Calculated properties

Crystal, Symmetry, System, Functional, Remark, Electron affinity χ [eV]
TaNbO5, #8, "(010) face, 9.6 Å film", PBE, -, 4.04
SnBiSbTe4, #160, "two-dimensional crystal, 2 layers", LDA, -, 4.53
Bi3SbTe6, #8, "two-dimensional crystal, 1 layer", PBE+D3(BJ), -, 4.28
SiP, -, two-dimensional crystal, AM05, -, 3.87
WMo2S6, Cm, "sheet, 2 layers", HSE06@PBE, doubtful, 3.77
hexagonal GeO2, -, "(0001) face, 9.6 Å film", PBE0@PBE, -, 3.98
alpha-Sn, #227, "(001) face, 10.0 Å film, hydrogen-capped", revPBE, -, 4.38
Hf3S4Se2, Cm, "sheet, 1 layer", r²SCAN, -, 5.01
In2TeSe, #160, "two-dimensional crystal, 2 layers", r²SCAN+D3(BJ), doubtful, 4.64
In4AlP3Sb2, #160, "(010) face, 6.4 Å film", PBE, -, 4.48
InGa2As3, #119, "(100) face, 6.2 Å film", PBE, -, 4.57
Ga2AlAs2Sb, #156, "(11-20) face, 6.2 Å film", PBEsol, -, 4.90